Simulation summary

| Compound | System | Functional | Remark | Center of gravity of the zirconium d level in the conduction band referenced to the valence band maximum [eV] | Energy above the valence band edge of the bottom of the conduction-band Zr d level [eV] | Upper edge of the Zr d level in the conduction band relative to the VBM [eV] | Fractional occupation of the Zr d level in the conduction band [%] | Zr weight (Zr d level in CB) [%] |
|---|---|---|---|---|---|---|---|---|
| crystalline InGaZnO4 (R3m) containing 4.9×10²⁰ cm⁻³ of substitutional Zr on 4% of the Zn positions | layered Ga/Zn ordering, periodically repeated neutral impurities, r2SCAN lattice of the pure host crystal, spin-orbit coupling not included | r2SCAN | not checked against measurements | 4.59 | 4.53 | 4.65 | 0.0 | 61 |
| zirconium-doped In2O3 (Ia-3) containing 4.8×10²⁰ cm⁻³ of substitutional Zr_In (1.56% of that sublattice) | charge-neutral periodic doping, site bonded to 6 oxygen atoms, cell fixed to the undoped r2SCAN lattice, dopant site symmetry 2, no spin-orbit interaction | r2SCAN | not checked against measurements; another form is close in energy, and other methods may prefer it | 5.11 | 4.69 | 5.54 | 0.0 | 40 |